r2SCAN with HSE06 band edges run on Cd2BeO3 (space group Cmc21), Be vacancy, in the growth that favours it most (remark: further charges may be stable) finished: formation energy with Fermi level at valence band top (charge +4) = 2.76 eV, formation energy with Fermi level at valence band top (charge +3) = 2.35 eV, formation energy with Fermi level at valence band top (charge +2) = 2.20 eV, formation energy with Fermi level at valence band top (charge +1) = 3.09 eV, formation energy with Fermi level at valence band top (charge 0) = 3.83 eV, formation energy with Fermi level at valence band top (charge -2) = 6.99 eV